With WC, we obtain for the Sc2RhZn(110) surface [No. 225] (9.2 Å slab) (remark: doubtful: it includes the strain energy of another functional's geometry) a surface energy γ of 1.49 J m-2.

Calculations on the RuIr3(10-10) surface [No. 166] (7.8 Å slab) with BLYP (remark: doubtful: it includes the strain energy of another functional's geometry) yield a surface energy γ of 2.27 J m-2.

With hybrid DFT (HSE06), we obtain for the Fe4Pt2Pd3(001) surface [No. 12] (15.3 Å slab) (remark: doubtful: it includes the strain energy of another functional's geometry) a surface energy γ of 1.64 J m-2.

With DFT (r2SCAN), we obtain for the Zr4CN3(11-20) surface [No. 164] (6.4 Å slab) a surface energy γ of 2.66 J m-2.

Calculations on the (001) surface of SrCuSn2 [Cmcm] (9.0 Å film) with HSEsol (remark: doubtful: it includes the strain energy of another functional's geometry) yield a surface energy γ of 0.79 J m-2.

With DFT (r2SCAN), we obtain for the V5Al3(100) surface [No. 119] (9.2 Å slab) a surface energy γ of 2.43 J m-2.

Calculations on the BaPtGa(001) surface [No. 198] (10.2 Å slab) with PET-OMat-S (machine-learned potential) yield a surface energy γ of 0.62 J m-2.

With r2SCAN+SOC, we obtain for the Ti5Sb(010) surface [No. 65] (6.5 Å slab) a surface energy γ of 2.26 J m-2.